Formula & Space group & System & Functional & Remark & Result & experiment \\
\hline
NaBaCdAs & P4/nmm & - & DFT-r2SCAN & - & frequency of the lowest Γ-point optical mode (negative values denote imaginary frequencies) 28.27 cm-1 & - \\
TaNbInB & P-3m1 & - & MACE-MPA-0 (machine-learned potential) & without LO-TO splitting & maximum zone-center phonon frequency (no LO-TO splitting) 513 cm-1 & - \\
Au2AlGaSSe3 & P1 & - & GW (G0W0@r²SCAN) & - & theoretical E_gap 2.31 eV & - \\
C2H6Cl5TaTe & Cmc2_1 & +3.6% shear strain between [010] and [001] & MACE-MPA-0+D3(BJ) (machine-learned potential) & - & E_strain 0.277 meV atom⁻¹; shear stress τ 0.125 GPa & - \\
LiNbFeSn & F-43m & - & DFT-PBEsol & without LO-TO splitting & maximum zone-center phonon frequency (no LO-TO splitting) 469 cm-1 & - \\
CoPtBr6 & C2/m & spins alternating (110) planes & rVV10 & - & atomic volume 28.1 Å^3/atom & - \\
IrRu8 & I4/mmm & - & DFT-PBEsol & - & density of states within about 0.2 eV of the Fermi energy 1.008 states/eV per atom; modulus of rigidity (Hill average) 220.4 GPa; E_Hill 546.1 GPa; C11 682.5 GPa; C12 117.1 GPa; C13 246.3 GPa & - \\
MnFeSn & Pnma & - & DFT-PBEsol & - & magnetic moment 1.64 μ_B/atom & - \\
ZrMnCoSn & F-43m & - & DFT-PBEsol & - & frequency of the lowest Γ-point optical mode (negative values denote imaginary frequencies) 196.3 cm-1 & - \\
Cu2ZnCl4 & I-42m & - & DFT-r2SCAN & - & formation enthalpy -0.90 eV per atom & - \\
Au3BrI2 & Imm2 & - & TASK & - & me* 0.25 mₑ & - \\
TiMn2 & Fd-3m & spins parallel & WC & - & magnetic moment 0.28 μ_B/atom & - \\
Sr2PtCoSi2 & P-4m2 & -0.8% biaxial strain in the (001) plane & MACE-MPA-0 (machine-learned potential) & doubtful: it relaxed to a cell whose proportions differ from the given one's by over 8% & E_strain 0.620 meV atom⁻¹; avg. in-plane stress (+ = tension) -0.522 GPa & - \\
GeBi2Se2Te2 & R-3m & at 2 GPa & DFT (LDA) & - & density of states within about 0.2 eV of the Fermi energy 0.401 states/eV per atom & - \\
UCuAs2 & P4/nmm & +0.5% biaxial strain in the (001) plane & MACE-MPA-0 (machine-learned potential) & - & E_strain 0.454 meV atom⁻¹; avg. in-plane stress (+ = tension) 0.771 GPa & - \\
Sc3CoRh2Pt6 & C2/m & -2.4% biaxial strain in the (001) plane & DFT-HSE06 & - & theoretical E_gap 0.00 eV & - \\
Ti5WCo4 & P4/mmm & at 10 GPa & DFT-r2SCAN & - & lattice parameter a 2.984 Å; c 14.49 Å; mass per unit volume 8.480 g/cm3; mean NN distance 2.542 Å; shortest Ti–neighbor distance in the first coordination shell 2.505 Å; distance from Ti to its farthest first-shell neighbor 3.186 Å & - \\
C6H4Br2O2Se & Pc & at 1.5 GPa & MS-B86bl & - & theoretical E_gap 3.16 eV & - \\
A-type Y2O3 & P-3m1 & -3.6% uniaxial strain along [1-100] & DFT (LDA) & - & theoretical lowest direct band-gap energy E_dir 4.389 eV & unstrained Y2O3 (Ia-3): band gap 5.6 eV (approximate value) \\
Ba2Cu2ZnO2S2 & I4/mmm & - & DFT-PBEsol & - & atomic volume 16.8 Å^3/atom & - \\
GaSe & P6_3/mmc & - & r²SCAN-L & - & density of states within about 0.2 eV of the Fermi energy 0.377 states/eV per atom; average Fermi velocity 6.829 10⁵ m/s; relative energy E_rel (reference: I4/mmm structure) 88.78 meV atom⁻¹ & - \\
beta-As2Te3 & R-3m & +2.25% biaxial strain in the (0001) plane, other dimensions held & vdW-DF-C09 & - & E_strain 10.73 meV atom⁻¹; avg. in-plane stress (+ = tension) 2.537 GPa & - \\
Nb2Fe3Ni & R-3m & spins 120° order & DFT-PBEsol & - & theoretical E_gap 0.00 eV & - \\
LuAgSe2 & P-42_1m & - & DFT-PBEsol & - & hole effective mass (harmonic mean over directions) 0.465 mₑ; modulus of rigidity (Hill average) 31.05 GPa; E_Hill 79.87 GPa; C11 97.81 GPa; C12 45.38 GPa & - \\
As2SSe2 & C2/m & - & r²SCAN+D4 & doubtful & lowest photon energy hν with α ≥ 10 μm⁻¹ 1.285 eV & - \\
C2H8ClN5O & P-1 & -4.5% uniaxial strain along [001] & r²SCAN+D4 & doubtful & hole effective mass (harmonic mean over directions) 5.492 mₑ & - \\
Li3MoO3Br3 & R3 & - & HSE06+BSE & - & Eb^exc of the direct-exciton ground state 0.962 eV; lowest bright exciton energy 2.283 eV & - \\
Mg2LaTaO6 & R-3 & +3% uniaxial strain along [11-20], other dimensions held & N12 & doubtful & me* 2.93 mₑ & - \\
Li3AgLu4Se8 & P-3m1 & - & AM05 & doubtful: it includes the strain energy of another functional's geometry & formation enthalpy -1.56 eV per atom & - \\
NiInSn & F-43m & - & MS-PBEl & - & density of states within about 0.2 eV of the Fermi energy 0.350 states/eV per atom; average Fermi velocity 9.797 10⁵ m/s & - \\
Mg3HgSe4 & Pmm2 & - & SevenNet-l3i5 (machine-learned potential) & - & modulus of rigidity (Hill average) 16.78 GPa; E_Hill 44.58 GPa; isotropic Poisson ratio (VRH) 0.329; vL (polycrystal) 3.877 km/s; transverse wave speed cT in a polycrystalline solid 1.959 km/s; Debye temperature (elastic) 215.3 K & - \\
TiNiSi4 & F222 & on the lattice of TiNiGe4 & DFT-r2SCAN & - & density of states within about 0.2 eV of the Fermi energy 0.523 states/eV per atom & - \\